First-principles data

Si (No. 227), Si-site Ge impurity at the 90-degree Shockley partial dislocation, Burgers vector 1/6⟨112⟩, line along ⟨110⟩, glide plane (111), core structure: glide set, with the double-period reconstruction, one defect per 15.4 Å of line | HSE06 on r2SCAN geometries (remark: the same calculation in r2SCAN missed its lab check) | defect–dislocation binding energy for q = 0, positive for attraction 0.10 eV